Computed values

At the r2SCAN+rVV10 level, TiTaB3 (Cmcm) (partner: Cu(001)) shows a DFT (r2SCAN+rVV10) work of adhesion to the copper (001) surface of 4.04 J/m², a r2SCAN+rVV10 wetting ratio with Cu(001) of 0.99 and an interface energy with Cu(001) (r2SCAN+rVV10) of 2.34 J/m².
According to r2SCAN+rVV10 with HSE06 band edges, Ti(0001) on LiYF4(101) (scheelite structure) has a Schottky barrier to the conduction band of 3.12 eV.
According to r2SCAN+rVV10, P42/mnm GeO2(101) on Pmc21 AlInN2(010) [wurtzite (10-10)], fit 3 has an interface separation energy of 1.19 J/m², a minimum interfacial distance of 1.98 angstrom and an interface dipole Δ of 1.25 eV.
According to r2SCAN+rVV10, epsilon-Hf3N2 (partner: GaN(10-10)) has a r2SCAN+rVV10 work of adhesion to GaN(10−10) of 2.52 J/m², an adhesion-to-cohesion ratio for contact with GaN(10−10) at the r²SCAN-rVV10 level of 0.50 and a r2SCAN+rVV10 interface energy with GaN(10−10) of 2.06 J/m².
According to a dielectric-dependent hybrid + SOC, a LaAl0.25Lu0.75O3/KNb0.5Sb0.5O3 heterostructure on a (001) KNb0.5Sb0.5O3 substrate has a valence band discontinuity ΔE_v (positive if higher in LaAl0.25Lu0.75O3) of 0.856 eV, a calculated band gap of LaAl0.25Lu0.75O3 of 6.34 eV and a calculated band gap of KNb0.5Sb0.5O3 of 4.53 eV.
At the r2SCAN+rVV10 with HSE06 band edges level, Fd-3m Si(100) on I41/a SrZnF4(001) shows a valence band discontinuity ΔE_v (positive if higher in Si) of 5.48 eV and a conduction band discontinuity ΔE_c (positive if higher in Si) of -1.06 eV.
At the r2SCAN+rVV10 with HSE06 band edges level, a trigonal MgCl2(0001)/cubic BN(100) stack, lattice match 2 shows a valence band discontinuity ΔE_v (positive if higher in MgCl2) of -2.80 eV and a conduction band discontinuity ΔE_c (positive if higher in MgCl2) of -1.59 eV.
At the r²SCAN level, Pd2Si on ZnS(001) shows an energy per unit interface area of 1.36 J/m².
According to r2SCAN+rVV10, Fm-3m LiI(100) on Fm-3m SnF3(100) has an interface separation energy of 0.420 J/m², a minimum interfacial distance of 1.89 angstrom and an interface dipole Δ of -0.135 eV.
According to r2SCAN+rVV10 with HSE06 band edges, the cubic Ni3Si(100)/cubic SrTiO3(100) contact (remark: this method failed a lab check: a barrier's change between two metals on one substrate) has a Schottky barrier to the conduction band of 0.435 eV and a Schottky barrier to the valence band of 2.90 eV.
At the r2SCAN+rVV10 with HSE06 band edges level, a tetragonal CuAlSe2(110)/cubic IrP3(110) stack shows a valence band discontinuity ΔE_v (positive if higher in CuAlSe2) of -1.61 eV and a conduction band discontinuity ΔE_c (positive if higher in CuAlSe2) of 0.00676 eV.
According to r²SCAN, VW5B3 (Cm) has a shear elastic modulus of 183 GPa and an E-modulus of 462 GPa.
At the r2SCAN+rVV10 level, orthorhombic MgTi2O5(001)/monoclinic V2O5(001) shows an interface separation energy of 0.351 J/m², a minimum interfacial distance of 2.13 angstrom and an interface dipole Δ of -1.64 eV.
According to a dielectric-dependent hybrid + SOC, a NaSbO3/PbZr0.25Ge0.75O3 heterostructure on a (001) LSAT substrate (remark: this method failed a lab check: barrier for electrons) has a conduction band discontinuity ΔE_c (positive if higher in PbZr0.25Ge0.75O3) of 1.32 eV.
According to r2SCAN+rVV10, cubic LiI(111)/hexagonal MoS2(0001) has an interface separation energy of 0.303 J/m², a minimum interfacial distance of 2.67 angstrom and an interface dipole Δ of 0.123 eV.
According to r²SCAN, the (001) surface plane of Ta3W2SiB2 (I4cm) has a γ_surf of 3.18 J/m².
At the r²SCAN level, the (107) surface of Th2Zr2Ir (I4/mmm) shows a γ_surf of 1.17 J/m².
At the r2SCAN+rVV10 level, Fm-3m Al(110) on C2/m Ga2O3(100), fit 2 (remark: this method failed a lab check: work of separation) shows an interface separation energy of 1.09 J/m².
At the r2SCAN+rVV10 with HSE06 band edges level, the tetragonal TiAl3(001)/cubic ZnS(100) contact, lattice match 2 (remark: this method failed a lab check: a barrier's change between two metals on one substrate) shows a Schottky barrier to the conduction band of 1.40 eV and a Schottky barrier to the valence band of 2.00 eV.
At the r2SCAN+rVV10 level, cubic Rb3AuO(100)/tetragonal SnO(001) shows an interface separation energy of 0.587 J/m², a minimum interfacial distance of 2.02 angstrom and an interface dipole Δ of -2.74 eV.
At the r2SCAN+rVV10 with HSE06 band edges level, Fm-3m CaF2(111) on P-3m1 SnSe2(0001) shows a valence band discontinuity ΔE_v (positive if higher in CaF2) of -2.99 eV and a conduction band discontinuity ΔE_c (positive if higher in CaF2) of 5.23 eV.
According to r2SCAN+rVV10, Pa-3 PdAs2(100) on Fm-3m Cu(111), fit 3 has an interface separation energy of 2.27 J/m², a minimum interfacial distance of 2.25 angstrom and a work function of PdAs2 minus that of Cu of 0.145 eV.
According to r2SCAN+rVV10, cubic Al(111)/rhombohedral BaTiF6(11-20) has a minimum interfacial distance of 1.91 angstrom and an interface dipole Δ of -0.487 eV.
At the r2SCAN+rVV10 level, P42/mnm TaO2(100) on F-43m AlSb(111)B (remark: this method failed a lab check: work of separation) shows an interface separation energy of 0.716 J/m².
At the HSE06 + SOC level, Si0.375Ge0.5625Sn0.0625/Si0.875Ge0.125 on Si0.875Ge0.125(001) shows a conduction band discontinuity ΔE_c (positive if higher in Si0.875Ge0.125) of -0.158 eV, a valence band discontinuity ΔE_v (positive if higher in Si0.375Ge0.5625Sn0.0625) of 0.685 eV, a calculated band gap of Si0.375Ge0.5625Sn0.0625 of 0.545 eV and a calculated band gap of Si0.875Ge0.125 of 1.07 eV.
At the r2SCAN with HSE06 band edges level, WC on ZnS(110) (remark: this method failed a lab check: a barrier's change between two contacts on one III–V crystal; this method failed a lab check: a barrier's change between two nitrides or other such compounds on Si or Ge) shows a Schottky barrier to the conduction band of 0.757 eV and a Schottky barrier to the valence band of 2.60 eV.
According to r2SCAN+rVV10, cubic VH2(111)/cubic MgO(100) has a minimum interfacial distance of 2.28 angstrom and an interface dipole Δ of 0.838 eV.
According to r2SCAN+rVV10, monolayer WSi2N4 on Al(111) has an unrelaxed work of separation W_sep of 0.323 J/m², an interface distance d of 3.53 angstrom, a contact work function of 4.13 eV and a shift of the vacuum level caused by the 2D overlayer of -0.473 eV.
According to r2SCAN+rVV10, cubic LiF(100)/cubic BN(110) has an interface separation energy of 0.432 J/m², a minimum interfacial distance of 1.50 angstrom and an interface dipole Δ of -1.40 eV.
According to r2SCAN+rVV10, a PtSeTe/Mo0.25W0.75S2 heterobilayer has an interlayer binding energy of 15.9 meV/Å^2, an interlayer separation of 3.62 angstrom and an interface dipole Δ of -0.0891 eV.
At the r2SCAN+rVV10 level, cubic Nb3Pt(100)/rhombohedral InF3(10-14) shows a minimum interfacial distance of 2.08 angstrom and an interface dipole Δ of -2.33 eV.
According to r2SCAN+rVV10 with HSE06 band edges, P3221 SiO2(10-10) on P21/c TaON(100) has a valence band discontinuity ΔE_v (positive if higher in SiO2) of -2.04 eV and a conduction band discontinuity ΔE_c (positive if higher in SiO2) of 2.75 eV.